| crystal | case | theory | remark | minimum Al–N bond length [Å] | d_max(Al–N) [Å] | d(Al_surf–Al_ads) [Å] |
|---|---|---|---|---|---|---|
| clean AlN(10-10) slab | surface Al atom (bonded to 4 N, and to Al of the adsorbate; 1.0 Å below the adsorbate-free surface's top heavy atom) beside reacted AlMe2Cl (split into CH3AlCl (on Al and N) and CH3 (on Al)), θ = 1.08 nm⁻² | r²SCAN+rVV10 | other products may be lower | 1.82 | 1.92 | 2.50 |